DFT results

dehydroxylated pyrophyllite (Al2Si4O11) [#2] / r²SCAN / r2SCAN high-frequency relative permittivity 2.37
orthorhombic CaTi3O7 [#62] / r²SCAN / r2SCAN high-frequency relative permittivity 3.73